DFT (PBEsol) gives Li₆CoAs₂ (#189) an atomic volume of 14.3 Å³/atom. DFT (r2SCAN) predicts that PbHgTe₂ (#166) (at a pressure of 1 GPa) has a density of states within about 0.2 eV of the Fermi energy of 0.315 states/eV per atom and a mean carrier speed at the Fermi energy of 6.409 10⁵ m/s.